DFT results

- cubic HfZrMoIr (F-43m): r2SCAN-L electronic DOS in a window of about ±0.4 eV centered on the Fermi energy 0.808 states/eV per atom
- monoclinic Sr$_{3}$Au$_{9}$Ag$_{2}$ (C2/m), Au-site Ni (8-fold site), 1 in 18: r2SCAN+rVV10 electronic DOS in a window of about ±0.4 eV centered on the Fermi energy 0.318 states/eV per atom
- tetragonal YbBi$_{2}$O$_{4}$I (P4/mmm), O-site S, 1 in 16: HSEsol electronic DOS in a window of about ±0.4 eV centered on the Fermi energy 0.367 states/eV per atom
- orthorhombic CrRu$_{3}$Al$_{2}$ (Cmmm): r²SCAN electronic DOS in a window of about ±0.4 eV centered on the Fermi energy 0.631 states/eV per atom, spin polarization around the Fermi energy 45.83 %, highest spin moment of any atom 1.723 μB
- monoclinic Cu$_{2}$HgSnSe$_{2}$Te$_{2}$ (C2), Sn-site In, 16.7% In: HSE12s electronic DOS in a window of about ±0.4 eV centered on the Fermi energy 0.230 states/eV per atom
- trigonal TaSn$_{3}$Se$_{8}$ (P-3m1), neutral missing Sn atom (site 2 of 2), 36-atom cell: vdW-DF-C09 electronic DOS in a window of about ±0.4 eV centered on the Fermi energy 0.532 states/eV per atom
- tetragonal Y$_{8}$Ge$_{5}$Te (I-4), neutral C interstitial, 28-atom cell: r2SCAN+SOC electronic DOS in a window of about ±0.4 eV centered on the Fermi energy 0.478 states/eV per atom
- rhombohedral Mn$_{5}$Al$_{8}$, Mn-site Ag (next to 6 Al and 6 Mn), 1 in 10: r²SCAN electronic DOS in a window of about ±0.4 eV centered on the Fermi energy 0.495 states/eV per atom, spin polarization around the Fermi energy -28.11 %, highest spin moment of any atom 3.533 μB
- 2H-vanadium(IV) sulfide (P6$_{3}$/mmc): vdW-DF-C09 electronic DOS in a window of about ±0.4 eV centered on the Fermi energy 0.638 states/eV per atom, spin polarization around the Fermi energy -7.96 %, highest spin moment of any atom 0.526 μB
- tetragonal Sc$_{2}$TeSe (P4/mmm): rMS-RPBEl electronic DOS in a window of about ±0.4 eV centered on the Fermi energy 0.723 states/eV per atom, mixing enthalpy with respect to Fm-3m ScSe and Fm-3m ScTe 57.49 meV atom⁻¹
- Cu3Au-type Pt$_{3}$In, Pt-site Cd, 1 in 24: r²SCAN electronic DOS in a window of about ±0.4 eV centered on the Fermi energy 0.598 states/eV per atom
- orthorhombic In$_{4}$N$_{2}$AsSb (Pmm2), neutral Sb on the As site, 32-atom cell: r²SCAN electronic DOS in a window of about ±0.4 eV centered on the Fermi energy 0.225 states/eV per atom
- ZrCoSi3 (Cmmm): r²SCAN electronic DOS in a window of about ±0.4 eV centered on the Fermi energy 0.305 states/eV per atom
- orthorhombic Ti$_{11}$NbNi$_{12}$Ag$_{6}$ (Amm2): rev-vdW-DF2 electronic DOS in a window of about ±0.4 eV centered on the Fermi energy 0.849 states/eV per atom
- L12 TiPd$_{3}$, Ti-site Cu, 1 in 8: GGA-PBEsol electronic DOS in a window of about ±0.4 eV centered on the Fermi energy 0.459 states/eV per atom
- monoclinic NbW$_{3}$S$_{3}$Se$_{5}$ (Pm): vdW-DF2 electronic DOS in a window of about ±0.4 eV centered on the Fermi energy 0.266 states/eV per atom
- tetragonal Ru$_{2}$PtNiAl$_{4}$ (P4/mmm), Ni-site Cu, 1 in 4: GGA-PBEsol electronic DOS in a window of about ±0.4 eV centered on the Fermi energy 0.290 states/eV per atom
- triclinic BaBiO$_{3}$ (barium bismuth oxide) (P-1): OFR2 electronic DOS in a window of about ±0.4 eV centered on the Fermi energy 0.064 states/eV per atom
- cubic Ti$_{3}$Cu (Pm-3m), Ti-site vanadium, 1 in 24: r²SCAN electronic DOS in a window of about ±0.4 eV centered on the Fermi energy 1.364 states/eV per atom
- monoclinic AgSn$_{2}$InTe$_{4}$ (P2/m), neutral Sn on the Te site (next to 1 Ag, 2 In and 3 Sn), 32-atom cell: HISS electronic DOS in a window of about ±0.4 eV centered on the Fermi energy 0.289 states/eV per atom
- rhombohedral SrNiSi$_{2}$ (R3m), neutral Si self-interstitial, 32-atom cell: GGA-PBEsol electronic DOS in a window of about ±0.4 eV centered on the Fermi energy 0.368 states/eV per atom
- trigonal Ti$_{6}$AuAs$_{2}$ (P31m), neutral missing As atom, 27-atom cell: rev-vdW-DF2 electronic DOS in a window of about ±0.4 eV centered on the Fermi energy 1.058 states/eV per atom
- rhombohedral IrNi$_{3}$Si$_{4}$ (R3), Ni-site Mn, 1 in 12: N12 electronic DOS in a window of about ±0.4 eV centered on the Fermi energy 0.316 states/eV per atom
- hexagonal ZrPdAg (P6$_{3}$/mmc), neutral Ag on the Pd site, 36-atom cell: r²SCAN electronic DOS in a window of about ±0.4 eV centered on the Fermi energy 0.681 states/eV per atom
- orthorhombic Ta$_{5}$W$_{6}$Mo (Immm), neutral missing W atom (next to 2 Mo and 6 Ta), 24-atom cell: GGA-PBEsol electronic DOS in a window of about ±0.4 eV centered on the Fermi energy 0.737 states/eV per atom
- monoclinic SrCaN$_{4}$ (C2), Ca-site Ba, 25% Ba: optB86b-vdW electronic DOS in a window of about ±0.4 eV centered on the Fermi energy 0.477 states/eV per atom
- rhombohedral Sc$_{5}$Ti$_{3}$N$_{8}$ (R-3m): HISS electronic DOS in a window of about ±0.4 eV centered on the Fermi energy 0.202 states/eV per atom, VRH shear modulus G 207.4 GPa, polycrystalline Young's modulus (Hill) 492.9 GPa, second-order elastic constant C$_{11}$ 540.3 GPa, second-order elastic constant C$_{12}$ 126.3 GPa, second-order elastic constant C$_{13}$ 121.0 GPa
- triclinic SnSbTe$_{3}$ (P-1), neutral Sb on the Te site (next to 3 Sb and 3 Sn), 30-atom cell: OFR2 electronic DOS in a window of about ±0.4 eV centered on the Fermi energy 0.450 states/eV per atom
- Be4B (P4/nmm), neutral B vacancy, 40-atom cell: HSE electronic DOS in a window of about ±0.4 eV centered on the Fermi energy 0.108 states/eV per atom
- monoclinic Sn$_{3}$Ge$_{3}$Si$_{2}$ (Pm), Sn-site In (next to 3 Ge and 1 Sn), 1 in 12: DFT-LDA electronic DOS in a window of about ±0.4 eV centered on the Fermi energy 0.145 states/eV per atom
- orthorhombic Nb$_{3}$Hf$_{2}$VGeSi$_{2}$ (Amm2): r²SCAN electronic DOS in a window of about ±0.4 eV centered on the Fermi energy 0.608 states/eV per atom, mixing enthalpy with respect to P-62m Nb$_{3}$Hf$_{3}$GeSi$_{2}$ and P-62m Nb$_{3}$V$_{3}$GeSi$_{2}$ 29.24 meV atom⁻¹
- hexagonal AgCuO$_{2}$ (P6$_{3}$/mmc), neutral H interstitial, 32-atom cell: r²SCAN (remark: doubtful: the run may have ended in a false, metastable or unconverged electronic or spin state) electronic DOS in a window of about ±0.4 eV centered on the Fermi energy 0.210 states/eV per atom, spin polarization around the Fermi energy -12.10 %, cell spin magnetic moment 13.82 μB